formula & space group & system & method & lowest zone-center optical phonon frequency (negative if imaginary) [1/cm] \\
\hline
antiferrodistortive SrTiO$_3$ & - & shear strain of +2.4% between the [110] and [001] directions & HSE & -119.1 \\
Zr$_2$Se & P6$_3$/mmc & - & DFT-LDA & 80.42 \\